Simulation summary

formula & symmetry & system & method & remark & result & lab value \\
\hline
Be1 P2 & C2/c & start: r²SCAN & G0W0@r²SCAN & - & smallest direct energy gap from single-shot GW with r²SCAN orbitals and eigenvalues 1.90 eV; energy of the minimum direct gap above Eg in r²SCAN-based G₀W₀ 0.11 eV & - \\
Pb7In16SnO40 & Fmm2 & - & DFT-r2SCAN & - & crystallographic density Dx 7.06 g/cc; signed distance to the hull of all other phases (positive above) 46 meV/atom; cohesive energy of the solid 4.22 eV per atom & - \\
Er3CuAl3Si2 & P-62m & - & DFT (LDA) & 4f moments left out & magnetic moment 0.00 μ_B/atom & - \\
RhIr2 & Immm & - & DFT-r2SCAN & - & bulk elastic modulus 349 GPa & - \\
As3 Cd2 P1 Si2 & C2 & - & G0W0@r²SCAN & - & calculated Eg^G₀W₀ 1.89 eV & - \\
In8 P8 S8 Sn1 Zn7(-412) & P1 & - & DFT-r2SCAN & - & surface energy per unit area 0.55 J m⁻² & - \\
Ba3Au3Zn & C2/m & neutral Zn vacancy, Zn-rich & DFT-r2SCAN & - & E_f 0.34 eV & - \\
Ag1 Al1 Mg2 Se4(101) & I-42m & - & r²SCAN+rVV10 & - & surface energy per unit area 0.64 J m⁻² & - \\
Ta5Nb2 & I4/mmm & - & DFT-r2SCAN & - & crystallographic density Dx 14.35 g/cc; signed distance to the hull of all other phases (positive above) 6 meV/atom; cohesive energy of the solid 7.52 eV per atom; density of states at the Fermi energy 1.29 per eV per atom & - \\
Ba3 O8 V2 & R-3m & neutral vanadium-site vacancy (v_V), in the vanadium-rich limit & DFT-r2SCAN & - & E_f 13.29 eV & - \\
Cu1 K1 S3 Zr1 & Cmcm & - & DFT-r2SCAN & - & crystallographic density Dx 3.71 g/cc; signed distance to the hull of all other phases (positive above) -73 meV/atom; cohesive energy of the solid 4.71 eV per atom & - \\
Au1 Sb4 Tb2 & P-4m2 & - & r²SCAN+rVV10 & - & shear modulus 33 GPa; Young's modulus 85 GPa & - \\
Cd1 Cu1 O4 V1 & Cmcm & neutral oxygen-site vacancy (v_O) & r²SCANh & - & net moment change per monovacancy (ΔM_vac) 0.00 μ_B & - \\
Ag2 Al1 Ga1 Se4 & I-4 & - & r²SCAN+rVV10 & - & energy cost of the most favourable interchange of two atoms of different species -0.02 eV & - \\
CuMg30AlO32 & P4/mmm & - & DFT-r2SCAN & - & crystallographic density Dx 3.72 g/cc; signed distance to the hull of all other phases (positive above) 25 meV/atom; cohesive energy of the solid 5.24 eV per atom & - \\
Cd1 Mg1 S4 Zn2 & I-42m & - & a fit to the RPA's screening (on r²SCAN's bands) & - & reciprocal screening length 1.25 Å⁻¹ & - \\
MgAg & Pm-3m & - & DFT (LDA) & - & ΔEf -0.27 eV per atom & formation enthalpy -37.6 kJ/mol (B2) \\
Ba7SrTi8O24 & I4mm & (100) surface & HSE06, as a correction to r²SCAN+rVV10 & about 1.1 eV more on a face of like energy & ionisation potential at the HSE06 level 6.23 eV; HSE06 electron affinity of the most stable surface 2.91 eV & - \\
Ga2 La13(110) & P-1 & - & DFT-r2SCAN & - & surface energy per unit area 0.78 J m⁻² & - \\
C6 N6 Ni1 Pt1 & Fm-3m & - & DFT-r2SCAN & - & shear modulus 18 GPa; Young's modulus 50 GPa & - \\
La5 Pd1 Se4 & I4/mmm & neutral selenium-site vacancy (V_Se), in the selenium-rich limit & r²SCAN+rVV10 & - & E_f 5.10 eV & - \\
L10 FePd & P4/mmm & face: (0 0 1) & DFT-r2SCAN & - & area fraction of {001} facets in the Wulff shape 7 % & - \\
Ga2Si2O7 & P21/c & - & an optimally tuned hybrid with spin-orbit coupling & - & calculated bandgap energy 7.51 eV & - \\
Ga1 Sr4 Zn3(001) & Pmm2 & - & DFT-r2SCAN & - & surface energy per unit area 0.39 J m⁻² & - \\
Ir2 Ni1 U1 & P4/mmm & - & DFT-r2SCAN & - & magnetic moment 0.09 μ_B/atom & - \\
Cd2 Se3 Zn1 & Imm2 & interstitial silver atom (Ag_i) & a hydrogen-like model (on r²SCAN+rVV10's band mass) & a hydrogen-like estimate & donor ionisation energy EC − ED calculated with DD-RSH-CAM 0.02 eV; distance of the deepest charge transition level from the closer band edge, calculated with DD-RSH-CAM 0.02 eV & - \\
Mo4 N3 & Imm2 & interstitial fluorine atom (F_i) & DFT-r2SCAN & - & change in total magnetic moment of the cell on adding one F atom 0.00 μ_B & - \\
Ag1 Al1 Mg2 S4 & Pmn21 & - & r²SCAN+rVV10 & - & crystallographic density Dx 2.97 g/cc; signed distance to the hull of all other phases (positive above) 22 meV/atom; cohesive energy of the solid 4.13 eV per atom & - \\
YInSe3 & R3m & - & r²SCAN+rVV10 & - & E_exf per unit area 24.4 meV Å⁻²; exfoliation energy excluding the vdW contribution 10.89 meV Å⁻² & - \\
Sc1 Se2 Zr1 & R-3m & spin-unpolarized & DFT-r2SCAN & - & cell volume per atom 20.4 Å3/atom & - \\
Co1 Hf2 Pd1 & Fm-3m & - & DFT-r2SCAN & - & ΔEf -0.44 eV per atom & - \\
Zr3RhN & Cmcm & - & DFT-r2SCAN & - & calculated bandgap energy 0.00 eV & - \\